Calculations on the elementary step CH$_{2}$C(CH)CH$_{2}$* + O* → CH$_{2}$C(C)CH$_{2}$* + OH* on Ru(10$\bar{1}$1) with harmonic transition-state theory on rev-vdW-DF2 (remark: this method missed its lab check on barriers) yield a log10 of the forward rate constant in s⁻¹ at 200 °C, per site at unit coverages of 1.4, a log10 of the forward rate constant in s⁻¹ at 300 °C, per site at unit coverages of 3.4, a log10 of the forward rate constant in s⁻¹ at 400 °C, per site at unit coverages of 4.9 and a log10 of the reverse reaction rate per site in s⁻¹ at unit coverages and 300 °C of 3.5.
With harmonic transition-state theory on rev-vdW-DF2, we obtain for the reaction Mo(acac)3* + H* → Mo(acac)2* + Hacac* on Mo(110) (Hacac: acetylacetone (enol), acac: acetylacetonate) (remark: this method missed its lab check on barriers; the saddle is only one stage's, and another may be higher; a much lower path may exist; DFT didn't follow the whole path) a log10 of the forward rate constant in s⁻¹ at 200 °C, per site at unit coverages of -9.1, a log10 of the forward rate constant in s⁻¹ at 300 °C, per site at unit coverages of -4.9, a log10 of the forward rate constant in s⁻¹ at 400 °C, per site at unit coverages of -2.0 and a log10 of the reverse reaction rate per site in s⁻¹ at unit coverages and 300 °C of -3.1.